First-principles data

formula & symmetry & theory & magnetic moment per atom [μB/atom] \\
\hline
ZrV$_{2}$N$_{2}$ & P$\bar{4}$2$_{1}$m & DFT (PBE) & 0.00 \\
CrRuF7 & P21/m & r2SCAN+U & 0.00 \\
AuBO$_{2}$ & R32 & DFT (PBE) & 0.00 \\
V3CN & Cmcm & r2SCAN meta-GGA & 0.00 \\
Mn2OBr2 & I-4m2 & r2SCAN+U & 0.00 \\
Na$_{3}$Y$_{3}$I$_{2}$Br$_{10}$ & P2/m & DFT (PBE) & 0.00 \\
VWN$_{2}$ & R3m & r2SCAN meta-GGA & 0.00 \\
CaBeSiS$_{4}$ & I$\bar{4}$ & DFT (PBE) & 0.00 \\